DFT results

Within r²SCAN, La$_{2}$HfVN$_{5}$ (Cmc2$_{1}$) is found to have an average electron effective mass of 0.61 m0. Zr3TaV8 (R3m) was studied in r²SCAN, where its absolute value of the spin moment μ$_{S}$ at the Ta site (SOC included) equals 0.15 Bohr magnetons and its total spin magnetic moment with spin-orbit coupling equals 2.54 μB per formula unit. C$_{13}$H$_{12}$MnN$_{8}$ (P$\bar{1}$) was studied in r²SCAN+rVV10, where its stiffness matrix element C$_{45}$ equals 0.2 GPa, its stiffness matrix element C$_{46}$ equals 2.2 GPa and its stiffness matrix element C$_{56}$ equals 0.1 GPa. HfTaNb2 (P4/mmm) was studied in r²SCAN (remark: metallic, and in good metals electrons carry most of the heat), where its bulk modulus divided by modulus of rigidity equals 3.72, its longitudinal speed of sound equals 4.17 km/s, its shear wave velocity equals 1.86 km/s, its v$_{m}$ equals 2.09 km/s, its θ$_{Debye}$ equals 233 K and its κ$_{min}$ equals 0.61 W/m·K.